{"formula": "gaseous SiCl2(OMe2)", "case": "name: dichloro(dimethyl ether)silicon", "xc": "binary-encounter-Bethe (BEB) theory on Hartree-Fock orbitals with an ωB97M-V threshold", "remark": "not checked against measurements", "total electron ionization (EI) cross-section maximum [Å²]": 16.4, "electron energy at which the ionization cross section peaks [eV]": 72}
{"formula": "gaseous Nb(OMe)", "case": "name: methoxoniobium", "xc": "binary-encounter-Bethe (BEB) theory on Hartree-Fock orbitals with an ωB97M-V threshold", "remark": "not checked against measurements; Hartree-Fock's electronic state may differ from DFT's", "total electron ionization (EI) cross-section maximum [Å²]": 10.4, "electron energy at which the ionization cross section peaks [eV]": 68}
{"formula": "gaseous Nb(NEt2)2", "case": "name: bis(diethylamido)niobium", "xc": "binary-encounter-Bethe (BEB) theory on Hartree-Fock orbitals with an ωB97M-V threshold", "remark": "not checked against measurements; Hartree-Fock's electronic state may differ from DFT's", "total electron ionization (EI) cross-section maximum [Å²]": 31.5, "electron energy at which the ionization cross section peaks [eV]": 74}
{"formula": "gaseous SOF4", "case": "name: thionyl tetrafluoride", "xc": "binary-encounter-Bethe (BEB) theory on Hartree-Fock orbitals with an ωB97M-V threshold", "remark": "not checked against measurements", "total electron ionization (EI) cross-section maximum [Å²]": 6.99, "electron energy at which the ionization cross section peaks [eV]": 124}
{"formula": "gaseous In(O)Me", "case": "name: methyloxoindium", "xc": "binary-encounter-Bethe (BEB) theory on Hartree-Fock orbitals with an ωB97M-V threshold", "remark": "not checked against measurements", "total electron ionization (EI) cross-section maximum [Å²]": 9.27, "electron energy at which the ionization cross section peaks [eV]": 80}
{"formula": "gaseous Co(CO)2(NO)(PH3)", "case": "name: dicarbonyl(nitrosyl)(phosphine)cobalt", "xc": "binary-encounter-Bethe (BEB) theory on Hartree-Fock orbitals with an ωB97M-V threshold", "remark": "not checked against measurements; its ionization threshold is unsure; Hartree-Fock's electronic state may differ from DFT's; spin-contaminated", "total electron ionization (EI) cross-section maximum [Å²]": 13.9, "electron energy at which the ionization cross section peaks [eV]": 98}
{"formula": "gaseous [AlMe2Cl]2", "case": "name: chlorodimethylaluminium dimer", "xc": "binary-encounter-Bethe (BEB) theory on Hartree-Fock orbitals with an ωB97M-V threshold", "remark": "not checked against measurements", "total electron ionization (EI) cross-section maximum [Å²]": 22.9, "electron energy at which the ionization cross section peaks [eV]": 70}
{"formula": "gaseous Rh(hfac)(C2H4)2", "case": "name: bis(ethylene)(hexafluoroacetylacetonato)rhodium", "xc": "binary-encounter-Bethe (BEB) theory on Hartree-Fock orbitals with an ωB97M-V threshold", "remark": "not checked against measurements; Hartree-Fock's electronic state may differ from DFT's", "total electron ionization (EI) cross-section maximum [Å²]": 30.0, "electron energy at which the ionization cross section peaks [eV]": 96}
{"formula": "gaseous As(NCO)3", "case": "name: tris(isocyanato)arsine", "xc": "binary-encounter-Bethe (BEB) theory on Hartree-Fock orbitals with an ωB97M-V threshold", "remark": "not checked against measurements", "total electron ionization (EI) cross-section maximum [Å²]": 14.2, "electron energy at which the ionization cross section peaks [eV]": 93}
{"formula": "gaseous Ge(NMe2)", "case": "name: (dimethylamido)germanium", "xc": "binary-encounter-Bethe (BEB) theory on Hartree-Fock orbitals with an ωB97M-V threshold", "remark": "not checked against measurements", "total electron ionization (EI) cross-section maximum [Å²]": 11.8, "electron energy at which the ionization cross section peaks [eV]": 65}
{"formula": "gaseous AgCl(CO)", "case": "name: carbonylchlorosilver", "xc": "binary-encounter-Bethe (BEB) theory on Hartree-Fock orbitals with an ωB97M-V threshold", "remark": "not checked against measurements; Hartree-Fock's electronic state may differ from DFT's", "total electron ionization (EI) cross-section maximum [Å²]": 10.7, "electron energy at which the ionization cross section peaks [eV]": 80}
{"formula": "gaseous AsH2(SiH3)", "case": "name: (silyl)arsine", "xc": "binary-encounter-Bethe (BEB) theory on Hartree-Fock orbitals with an ωB97M-V threshold", "remark": "not checked against measurements", "total electron ionization (EI) cross-section maximum [Å²]": 9.27, "electron energy at which the ionization cross section peaks [eV]": 58}
{"formula": "gaseous MeC≡CMe", "case": "name: 2-butyne", "xc": "binary-encounter-Bethe (BEB) theory on Hartree-Fock orbitals with an ωB97M-V threshold", "total electron ionization (EI) cross-section maximum [Å²]": 9.77}
{"formula": "gaseous SnH2(CO)", "case": "name: carbonyldihydridotin", "xc": "binary-encounter-Bethe (BEB) theory on Hartree-Fock orbitals with an ωB97M-V threshold", "remark": "not checked against measurements", "total electron ionization (EI) cross-section maximum [Å²]": 7.85, "electron energy at which the ionization cross section peaks [eV]": 60}
{"formula": "gaseous Al(vinyl)Cl", "case": "name: chloro(vinyl)aluminium", "xc": "binary-encounter-Bethe (BEB) theory on Hartree-Fock orbitals with an ωB97M-V threshold", "remark": "not checked against measurements", "total electron ionization (EI) cross-section maximum [Å²]": 11.3, "electron energy at which the ionization cross section peaks [eV]": 64}
{"formula": "gaseous RuHF", "case": "name: fluorohydridoruthenium", "xc": "binary-encounter-Bethe (BEB) theory on Hartree-Fock orbitals with an ωB97M-V threshold", "remark": "not checked against measurements; Hartree-Fock's electronic state may differ from DFT's; a ground state's spin is unsure", "total electron ionization (EI) cross-section maximum [Å²]": 5.95, "electron energy at which the ionization cross section peaks [eV]": 90}